First-principles data

With r2SCAN+rVV10, we obtain for a surface Ir atom (bonded to 9 Ir; 1.3 Å below the surface's top heavy atom; one of 4 alike) of O-covered Ir(111) (0.25 ML, fcc sites, 2×2) a shortest bond length Ir-Ir of 2.68 Å and a longest bond length Ir-Ir of 2.71 Å.